First-principles data

DFT (r2SCAN) run on Cu₃Ge (I4/mmm), (103)-oriented surface finished: vacuum work function = 4.7 eV; vs expt.: Cu3Ge (ε1 (orthorhombic), Pmmn): work function 4.47 eV (film, epitaxial on c-plane sapphire, twinned, average over surface, KPFM)
DFT (PBEsol) run on AlHf₆N₄ (R-3m), (01-15)-oriented surface finished: vacuum work function = 3.5 eV
DFT (r2SCAN) run on Pd₅Al₃ (Pbam), (010)-oriented surface finished: vacuum work function = 4.4 eV
DFT (r2SCAN) run on LuB12 (Fm-3m), (331) surface finished: vacuum work function = 4.0 eV; vs expt.: LuB12 (phase not stated): work function 4.3 eV (compact sample, effective value at 1900 K, thermionic emission)
DFT (r2SCAN) run on YZrPd₆ (P4/mmm), (112)-oriented surface finished: vacuum work function = 4.3 eV
DFT (r2SCAN) run on DyTaN₂ (P6₃/mmc), (10-12)-oriented surface finished: vacuum work function = 3.5 eV
DFT (r2SCAN) run on Zr₃Si₂ (P4/mbm), (100)-oriented surface finished: vacuum work function = 3.6 eV
DFT (r2SCAN) run on SrPt₂Ge₂ (I4/mmm), (103)-oriented surface finished: vacuum work function = 3.7 eV
DFT (r2SCAN) run on Zr2CS MAX phase (P63/mmc), (10-12) surface finished: vacuum work function = 3.2 eV
DFT (r2SCAN) run on Pd₃Ag₂Au₃ (I-4m2), (112)-oriented surface finished: vacuum work function = 4.9 eV
r2SCAN+rVV10 run on BiTe₄ (R-3m), (01-15)-oriented surface finished: vacuum work function = 4.4 eV
DFT (r2SCAN) run on TiWRe₂ (Fm-3m), (331)-oriented surface finished: vacuum work function = 4.4 eV
DFT (r2SCAN) run on NiMoN₂ (P6₃/mmc), (10-14)-oriented surface finished: vacuum work function = 4.8 eV
DFT (r2SCAN) run on SrAuAl₄ (Cmcm), (131)-oriented surface finished: vacuum work function = 3.6 eV
DFT (r2SCAN) run on TaAlSi (Fdd2), (100)-oriented surface finished: vacuum work function = 3.9 eV
DFT (PBEsol) run on RhSn (P-62m), (20-21)-oriented surface finished: vacuum work function = 4.6 eV
DFT (r2SCAN) run on NaLaFe6Pt2Sb24 (R-3), (10-11) surface, no spin finished: vacuum work function = 4.5 eV
DFT (r2SCAN) run on Na₆Ti₇O₁₄ (R-3), (0001)-oriented surface finished: vacuum work function = 2.8 eV
r2SCAN+rVV10 run on TlTe₃ (Im-3m), (110)-oriented surface finished: vacuum work function = 4.4 eV
DFT (r2SCAN) run on PdPtSe₂ (P4₂/m), (001)-oriented surface finished: vacuum work function = 5.1 eV
DFT (r2SCAN) run on ordered Hf₀.₅Zr₀.₅Si (Amm2), (110)-oriented surface finished: vacuum work function = 4.2 eV
DFT (r2SCAN) run on LuYCo₄ (F-43m), (100)-oriented surface finished: vacuum work function = 3.3 eV
DFT (r2SCAN) run on ordered Ba₀.₅Ca₀.₅Hg₂ (P6/mmm), (11-22)-oriented surface finished: vacuum work function = 3.2 eV
DFT (r2SCAN) run on CrB-type TaB, (150)-oriented surface finished: vacuum work function = 4.6 eV; vs expt.: TaB (Cmcm): work function 2.89 eV
r2SCAN+rVV10 run on SrIn₂P₂ (P6₃/mmc), (10-10)-oriented surface finished: vacuum work function = 3.3 eV
DFT (r2SCAN) run on LaMg₁₂ (I4/mmm), (112)-oriented surface finished: vacuum work function = 3.5 eV
DFT (PBEsol) run on Sc₇Ti₄N₁₂ (P-1), (21-2)-oriented surface finished: vacuum work function = 3.2 eV
DFT (PBEsol) run on YGaAl (P6₃/mmc), (10-13)-oriented surface finished: vacuum work function = 3.8 eV
DFT (r2SCAN) run on HfTi₂N₃ (Immm), (103)-oriented surface finished: vacuum work function = 2.4 eV
r2SCAN+rVV10 run on Mo2Tc (P-3m1), (11-21) surface finished: vacuum work function = 4.2 eV
DFT (r2SCAN) run on ErWB₄ (P6/mmm), (0001)-oriented surface finished: vacuum work function = 3.5 eV
r2SCAN+rVV10 run on K2CuInSb2 (Ibam), (010) surface finished: vacuum work function = 1.9 eV